* rhombohedral KGaC₂O₆ [R3̄], on the lattice of KAlC2O6: HSE06+BSE binding energy of the lowest direct exciton 2.563 eV, energy of the lowest bright exciton 5.418 eV, refractive index at 589 nm with excitons 1.752
* orthorhombic BaCdAu₂Zn [F222]: vdW-DF-C09 (remark: doubtful) density of states within about 0.4 eV of the Fermi level 0.442 states/eV per atom
* orthorhombic YZr₃ [Pmm2]: LDA (VWN) calculated band gap 0.0 eV
* monoclinic Rb₂Ra₂SO₂ [C2/m]: r²SCAN+D4 volume 32 Å³ per atom
* monoclinic Ta₄CN [C2/m]: hybrid DFT (HSE06) density of states within about 0.2 eV of the Fermi level 0.326 states/eV per atom
* monoclinic InSb₃SSe₅ [Cm]: r²SCAN+D3(BJ) mean electron mass 0.27 electron masses
* Sr2Mg2Au2Si3Ge [C2]: DFT-PBEsol calculated band gap 0.0 eV
* tetragonal LuScSe₂ [P4/mmm]: PET-OMat-S (machine-learned potential) shear modulus (Hill average) 22.12 GPa, Young's modulus (Hill average) 60.53 GPa, elastic constant C11 109.8 GPa, elastic constant C12 96.81 GPa, elastic constant C13 22.76 GPa, elastic constant C33 183.3 GPa
* In2Sb2SeSTe4 [P2/m]: DFT (LDA) energy of formation -0.3 eV per atom
* orthorhombic InCu₂Bi [Pmmn]: DFT-PBEsol (remark: without LO-TO splitting) top optical phonon 222 cm⁻¹
* In2Al5As4Bi3 [R3m], -0.8% uniaxial strain along [1-100]: DFT-PBEsol energy relative to the unstrained cell 0.402 meV/atom, uniaxial stress, positive in tension -0.573 GPa
* KGeSb [P3m1]: MACE-MPA-0 (machine-learned potential) (remark: without LO-TO splitting) top optical phonon 182 cm⁻¹
* monoclinic InAl₃P₂Sb₂ [Cm]: SCAN+rVV10 energy of formation -0.3 eV per atom
* tetragonal Ga₅NP₄ [I4̄]: PET-OMAD-S (machine-learned potential) elastic constant C44 69.22 GPa, Poisson's ratio (Hill average) 0.260, Vickers hardness (empirical estimate) 8.006 GPa, longitudinal speed of sound in a polycrystal 6.022 km/s, transverse speed of sound in a polycrystal 3.432 km/s, elastic Debye temperature 433.8 K
* monoclinic zirconium trisulfide [P2₁/m]: HSE06+D3 calculated band gap 2.0 eV [experiment: optical gap 2.2 eV (ZrSe3 type, optical absorption)]
* InZrTe [P4/nmm]: r²SCAN+SOC density of states within about 0.2 eV of the Fermi level 0.652 states/eV per atom
* Al5As4Sb [I-4]: MS0 calculated band gap 1.8 eV
* Li2HgSiS2Se2 [C2]: DFT-PBEsol transverse speed of sound in a polycrystal 1.922 km/s, elastic Debye temperature 229.6 K
* cubic GaY₂Ag [Fm3̄m], on the lattice of MgY2Ag: HSE12s density of states within about 0.2 eV of the Fermi level 0.491 states/eV per atom, mean Fermi velocity 4.444 10⁵ m/s
* Pb6CdSe7 [I4/mmm], +1% biaxial strain in the (110) plane, other dimensions held: hybrid DFT (HSE06) mean distance to the nearest neighbour 2.916 Å, shortest distance from Cd to its first shell of neighbours 2.759 Å, longest distance from Cd to its first shell of neighbours 3.101 Å
* monoclinic CuSiS₃ [C2/m]: EV93 density of states within about 0.2 eV of the Fermi level 0.428 states/eV per atom, spin polarisation near the Fermi level -46.32 %, largest spin moment on one atom 0.282 μB
* SrLa2PbO6 [R-3]: DFT (r2SCAN) volume 17 Å³ per atom
* monoclinic CuAgHgSnSe₂Te₂ [C2], +1.6% biaxial strain in the (010) plane: DFT (r2SCAN) lattice constant a 8.886 Å, lattice constant b 11.77 Å, lattice constant c 6.290 Å, density 6.380 g/cm³, mean distance to the nearest neighbour 2.561 Å, shortest distance from Sn to its first shell of neighbours 2.609 Å
* tetragonal AgIrCu [P4/nmm]: DFT (r2SCAN) density 14.11 g/cm³, mean distance to the nearest neighbour 2.605 Å, lattice constant a 2.704 Å, lattice constant c 11.71 Å, mean distance from the Ag site to its 12 nearest neighbours 2.844 Å
* LaW2Si2C [P4/mmm]: DFT (r2SCAN) resistivity times mean free path, ρλ (along c) 20.46 10⁻¹⁶ Ω m²
* rhombohedral Sc₂BaSnO₆ [R3]: DFT (r2SCAN) (remark: without LO-TO splitting) top optical phonon 684 cm⁻¹
* cubic NbOsBi [F4̄3m], on the lattice of NbOsSb: PET-OMat-S (machine-learned potential) (remark: without LO-TO splitting) top optical phonon 199 cm⁻¹
* rhombohedral Li₄AgCl₅ [R3m], -1% uniaxial strain along [1-100]: r²SCAN+D4 volume 21 Å³ per atom
* monoclinic Sc₃Al₃PNO₆ [Cm]: r²SCAN+D3(BJ)-ATM highest zone-centre vibration of the computed cell 725.1 cm⁻¹
* V2MoIr [Fm-3m]: optB86b-vdW density of states within about 0.2 eV of the Fermi level 1.082 states/eV per atom, shear modulus (Hill average) 115.5 GPa, Young's modulus (Hill average) 302.6 GPa, elastic constant C11 431.6 GPa, elastic constant C12 183.0 GPa, elastic constant C44 109.9 GPa
* monoclinic LuInSi₂O₇ [C2]: DFT (LDA) volume 12 Å³ per atom
* cubic LaPdIn₂ [Fm3̄m]: hybrid DFT (HSE06) (remark: doubtful: it includes the strain energy of another functional's geometry) energy of formation -0.6 eV per atom